First-principles data

* rearranged form of bare monoclinic HfO2(001), then modified (added HCl: 0.9 per nm²), recoil ejection of OH from the surface, individual trajectory after a 7.646 eV surface-normal kick toward the vacuum on OH as a whole, linked to the slab by 2 O–Hf bonds, its O located 0.94 Å below the uppermost atom, 1.06 nm² cell at 0 K: r2SCAN molecular dynamics net rise of the OH over the first 73.22 fs 3.50 Å